Calculated properties

With DFT (PBEsol), we obtain for MgCuGaTe₃ in Cm a theoretical band gap of 0.36 eV.